Computed values

According to DFT-PBEsol, HfZrMo2 (space group Fm-3m) (remark: without LO-TO splitting) has a highest zone-center phonon frequency of 194 cm-1. At the vdW-DF3-opt1 level, CsTaOBrCl<sub>3</sub> (space group P1, triclinic) shows a calculated smallest direct gap of 2.545 eV.